{"formula": "Hf3CoPt2SnSb2", "sg": "Imm2, No. 44", "xc": "r2SCAN", "ΔH_f [eV/atom]": -0.83}
{"formula": "PdSe (palladium(II) selenide)", "sg": "P63/mmc, No. 194", "case": "(10-12) slab", "xc": "r2SCAN", "surface energy [J m⁻²]": 0.48}
{"formula": "PtReN2", "sg": "P63/mmc, No. 194", "case": "(10-13) slab", "xc": "PBEsol", "E_vac − E_F [eV]": 5.15}
{"formula": "AuGe7V16O48", "sg": "P1, No. 1", "xc": "r2SCAN+U", "theoretical density [g cm⁻³]": 5.13, "energy relative to competing phases [meV/atom]": 80}
{"formula": "NaCo2As2", "sg": "I4/mmm, No. 139", "xc": "r2SCAN", "ΔH_f [eV/atom]": -0.30}
{"formula": "Mg5CdO6", "sg": "C2/m", "case": "neutral O vacancy", "xc": "r2SCAN", "ΔM_tot per vacancy [μB]": 0.00}
{"formula": "Na2Sn(OH)6 (sodium hexahydroxostannate)", "sg": "R-3, No. 148", "xc": "HSE06", "calculated direct gap E_g^dir [eV]": 5.62}
{"formula": "KAgSe", "sg": "P63/mmc", "xc": "r2SCAN", "theoretical density [g cm⁻³]": 4.59, "energy relative to competing phases [meV/atom]": -18, "E_coh [eV/atom]": 2.90, "measured": "KAgSe (PbFCl type, P4/nmm): density = 4.84 g/cm³ (X-ray density, X-ray diffraction)"}
{"formula": "Li2UW2O10", "sg": "P-1, No. 2", "xc": "r2SCAN", "theoretical density [g cm⁻³]": 5.84, "energy relative to competing phases [meV/atom]": 10, "E_coh [eV/atom]": 6.14}
{"formula": "LiBrF4", "sg": "I-4, No. 82", "xc": "r2SCAN", "stabilisation energy of the self-trapped hole relative to the delocalised hole [eV]": 1.15, "single-particle level of the hole polaron measured from the VBM [eV]": 3.14}
{"formula": "K3As2", "sg": "P21, No. 4", "xc": "r2SCAN+rVV10", "V/N [Å³/atom]": 37.7}
{"formula": "CsIr3O6", "sg": "Cmcm", "xc": "r2SCAN", "ΔH_f [eV/atom]": -0.96}